Calculated properties

With PET-MAD-S 1.6 (machine-learned potential), we obtain for Hf substituting for Sb in Cu3SbS4 (Pmn21) (1 in 4) a substitution energy E$_{sub}$ of -3.98 eV.

With r2SCAN, we obtain for hexagonal RuSnPb$_{7}$ (P$\bar{6}$) a Debye temperature Θ$_{D}$ from the average sound velocity of 102.0 K.

Calculations on a neutral tantalum-on-molybdenum antisite (site 3 of 3) in tetragonal TaWMo$_{6}$ (P4/mmm) (32-atom cell, from the pure elements) with r2SCAN yield an E$_{form}$ of -0.22 eV.

With HSE03, we obtain for the (110) surface of BaSrIn (F-43m) (8.6 Å film) (remark: doubtful: it includes the strain energy of another functional's geometry) a specific surface energy of 0.41 J m⁻².